Formula; Space group; Theory; Enthalpy of formation [eV/atom]
ordered CdS0.25Se0.25Te0.5; No. 8; PET-MAD-S 1.6 (machine-learned potential); -0.65